Calculated properties

Task: estimate the DD-RSH-CAM result for a substitutional Ir impurity at the Al site in gallium aluminum nitride (GaAl7N8) (Cm, No. 8) (chemically ordered alloy, 4b site, 4 N neighbors, mean bond length 1.89 Å).
Answer: emission FWHM at room temperature for electron capture in charge state +1 0.63 eV

Q: What does HSE give for Mo on Ba's site in rhombohedral BaTiO3 (R3m)?
A: The emission FWHM at room temperature for electron capture in charge state +4 is 0.72 eV.

Q: What does HSE give for the Mn interstitial in Al8SbAs7 (F-43m, No. 216) (alloy with ordered site occupancies) (remark: a lower state may be missing; this method missed its lab check on levels)?
A: The luminescence band width at room temperature for capture of a hole by the defect with charge +1 is 0.25 eV.

Q: What does DD-RSH-CAM give for Bi on S's site in zinc-blende CdS (F-43m) (remark: this method missed its lab check on levels)?
A: The luminescence band width at room temperature for capture of a hole by the defect with charge -1 is 0.34 eV.